Q: What does HSE06 give for Sr on Hf's site next to Sr on Hf's site in HfO2 (Pca21) (charge -1, spin 1/2, about C1 symmetry, nucleus: Hf with 7 O at 2.01 to 2.29 Å, 2.09 Å from the atom with the most spin) (remark: the electron may be partly the host's own; the isotropic part lacks core polarization)?
A: The ¹⁷⁷Hf principal hyperfine coupling constant (smallest in magnitude) is -23.2 MHz, the hafnium-177 hyperfine interaction tensor eigenvalue with the middle absolute value is -23.7 MHz and the ¹⁷⁷Hf principal hyperfine coupling constant (largest in magnitude) is -26.1 MHz.

Q: What does HSE06 give for Sr on Hf's site next to Sr on Hf's site in HfZrO4 (Pc) (polar orthorhombic phase, Hf and Zr in alternate (001) planes, charge -1, spin 1/2, about C1 symmetry, nucleus: Hf with 7 O at 2.03 to 2.22 Å, 2.11 Å from the atom with the most spin) (remark: this charge is never the stable one; the isotropic part lacks core polarization)?
A: The ¹⁷⁷Hf principal hyperfine coupling constant (smallest in magnitude) is -23.2 MHz, the hafnium-177 hyperfine interaction tensor eigenvalue with the middle absolute value is -24.5 MHz and the ¹⁷⁷Hf principal hyperfine coupling constant (largest in magnitude) is -26.2 MHz.

Q: What does HSE06 give for a N–P defect pair (N_{O}–P_{Si}) in hafnon (HfSiO4) (charge -1, spin 1/2, about C1 symmetry, nucleus: Hf with 8 O at 2.17 to 2.30 Å, with the most spin) (remark: hardly checked against measurements for such a metal; this charge is never the stable one; the orbital term is left out, and may be large; the isotropic part lacks core polarization)?
A: The ¹⁷⁷Hf principal hyperfine coupling constant (smallest in magnitude) is -119 MHz, the hafnium-177 hyperfine interaction tensor eigenvalue with the middle absolute value is -120 MHz and the ¹⁷⁷Hf principal hyperfine coupling constant (largest in magnitude) is -178 MHz.